Simulation summary

Task: estimate the MEAM (force field) result for Mn2Fe5 (P-1, triclinic).
Answer: isotropic shear modulus μ (Hill approximation) 78.70 GPa, Young's modulus E in the Hill approximation 202.0 GPa, Poisson's ratio (Voigt–Reuss–Hill average) 0.283, longitudinal wave speed cL in a polycrystal 5.791 km s⁻¹, polycrystalline transverse sound velocity 3.185 km s⁻¹ and Debye temperature (elastic) 463.0 K

Q: What does PET-OMat-S (machine-learned potential) give for Sr2Cu2BiSb (C2/m, monoclinic)?
A: The isotropic shear modulus μ (Hill approximation) is 29.02 GPa, the Young's modulus E in the Hill approximation is 71.36 GPa, the largest normal-mode wavenumber at the simulation cell's Brillouin-zone center is 171.6 1/cm, the enthalpy of mixing ΔH_mix from the P63/mmc end members SrCuBi and SrCuSb is 2.631 meV/atom, the Poisson's ratio (Voigt–Reuss–Hill average) is 0.229 and the longitudinal wave speed cL in a polycrystal is 3.588 km s⁻¹.